DFT results

barium gold germanide BaAuGe in P6_3/mmc, #194, neutral native Ge interstitial (Ge_i), 24-atom cell
functional: r2SCAN meta-GGA
largest shift of a host atom: 2.049 Å

Co6BSi2 in P-62m, #189, neutral native B interstitial (B_i), 27-atom cell
functional: r2SCAN meta-GGA
largest shift of a host atom: 1.113 Å